| Formula | Space group | Method | Bulk modulus [GPa] |
|---|---|---|---|
| W3Mo2N5 | Amm2 | PET-OMat-S (machine-learned potential) | 356 |